First-principles data

HfNbZr2Ti4As4 in Amm2; r2SCAN meta-GGA; transverse elastic wave velocity in the polycrystal: 3.001 km s⁻¹; θD from the mean sound velocity: 386.7 K